formula, symmetry, functional, remark, result
SmCuPb, #186, r2SCAN meta-GGA, -, shear modulus 48.4 GPa; Young's modulus 119 GPa; Poisson's coefficient ν 0.23; D_calc 10 g/cm3; modulus of hydrostatic compression 74.0 GPa; universal anisotropy index A^U 0.20
Ba2SrZn3, P4/mmm, r2SCAN meta-GGA, "metallic, and in good metals electrons carry most of the heat", Pugh ratio (K/G) 1.47; P-wave velocity VP 3.14 km s⁻¹; transverse speed of sound 1.88 km s⁻¹; average sound velocity 2.08 km s⁻¹; Debye temperature (ΘD) 195 K; minimum lattice thermal conductivity 0.38 W m⁻¹ K⁻¹
C19H12ClF3O3, #2, r2SCAN+rVV10, -, average Bader volume of C 9.9 Å3; average Bader volume of H 5.6 Å3; average Bader volume of O 15.4 Å3; average Bader volume of Cl 31.5 Å3; average Bader volume of F 15.1 Å3
SrLa12Co6, #204, r2SCAN meta-GGA, -, calculated VBM–CBM gap 0.00 eV
Ba4Pt2Au, I-42d, r2SCAN meta-GGA, -, density of states at the Fermi energy 0.54 per eV per atom
Zr3Ga, I4/mmm, r2SCAN meta-GGA, -, spectral reflectance R(λ) at 450 nm 56 %; spectral reflectance R(λ) at 550 nm 53 %; spectral reflectance R(λ) at 633 nm 55 %; spectral reflectance R(λ) at 650 nm 55 %
Ba2MgPt4Ge3, #115, r2SCAN meta-GGA, -, modulus of the magnesium nuclear quadrupole coupling e²Qq/h 5.04 MHz; highest Mg NQR frequency 1.51 MHz
HgCd3Se4, P-43m, r2SCAN+rVV10, -, stiffness matrix element C11 63.8 GPa; stiffness matrix element C12 48.7 GPa; stiffness matrix element C44 21.0 GPa